Formula	Space group	Theory	Remark	Hole mass (harmonic mean over directions) [m_e]
SSeSnSr	Pmm2	HSE	doubtful	0.147